formula; space group; system; theory; volume [Å³/atom]
AuCu₂SbS₄; I4̄2m; under uniaxial strain of -2% in the [001] direction; HSEsol; 20.0